Simulation summary

Within r2SCAN, arsenopyrite-type RhP2 (space group P21/c) is found to have a root-mean-square displacement of Rh along one axis at 298 K of 0.050 Å and a root-mean-square displacement of P along one axis at 298 K of 0.059 Å.
Y4C3 (space group I-43d) was studied in r2SCAN, where its root-mean-square displacement of Y along one axis at 298 K equals 0.080 Å and its root-mean-square displacement of C along one axis at 298 K equals 0.111 Å.
Within r2SCAN, CaAgSb (space group Pnma, No. 62) is found to have a root-mean-square displacement of Ca along one axis at 298 K of 0.108 Å, a root-mean-square displacement of Ag along one axis at 298 K of 0.146 Å and a root-mean-square displacement of Sb along one axis at 298 K of 0.101 Å.
SrCaMgAsP (space group Cmc21) was studied in r2SCAN+rVV10, where its root-mean-square displacement of Sr along one axis at 298 K equals 0.108 Å, its root-mean-square displacement of Ca along one axis at 298 K equals 0.096 Å, its root-mean-square displacement of Mg along one axis at 298 K equals 0.097 Å, its root-mean-square displacement of As along one axis at 298 K equals 0.096 Å and its root-mean-square displacement of P along one axis at 298 K equals 0.087 Å.